According to DFT-r2SCAN, an O atom (neighbours Ga at 1.84 Å (which has 3 O), Zn at 1.95 Å (4 O), In at 2.16 Å (6 O); 3.06 Å from the defect) at an O vacancy (charge 0; the missing O was bonded to 1 In, 2 Ga and 1 Zn; nearest metals Ga at 1.7 Å, Zn at 1.8 Å, In at 2.4 Å, Ga at 2.5 Å and Ga at 3.4 Å) in low-density amorphous InGaZnO4 (5.53 g/cm³) (remark: such values missed their lab check; a learned potential made the glass) has a C_Q(¹⁷O) of 4.38 MHz and an EFG tensor asymmetry of 0.80.